Simulation summary

Al8P3As5 in R3m, +2% biaxial strain in the (0001) plane by PET-OMAD-S (machine-learned potential) => strain energy 8.472 meV per atom, mean in-plane stress σ∥ (positive = tensile) 3.002 GPa
AuCuSn2 intermetallic in #162, +2.4% uniaxial strain along [1-100] by DFT (PBEsol) => mean atomic volume 21 A^3/atom
AgCu5Pb2 intermetallic in #38 by DFT (PBE) => mean atomic volume 17 A^3/atom
C11b NbSi2 in I4/mmm by DFT (PBE) (remark: without LO-TO splitting) => maximum zone-center phonon frequency (no LO-TO splitting) 327 1/cm
B4Si in #166 by DFT (LDA) => density 2.669 g/cm³, mean nearest-neighbour distance 1.825 Å, unit-cell edge length a 6.136 Å, lattice parameter c 12.25 Å, d_avg (Si site to first-shell neighbours) 2.083 Å; vs experiment: density 2400 kg/m³, a = 6.33, c = 12.736 Å
Hf3Ru2N5 in Immm by SevenNet-l3i5 (machine-learned potential) (remark: without LO-TO splitting) => maximum zone-center phonon frequency (no LO-TO splitting) 537 1/cm
hafnium disulphide (HfS2) in #164, on the lattice of HfSe2 by PBE+D3(BJ) => bulk modulus B 18 GPa; vs experiment: unstrained HfS2 (P-3m1): bulk modulus 31.9 GPa
Ga2ScBN4 in #6 by BLYP => calculated minimum vertical band gap 2.656 eV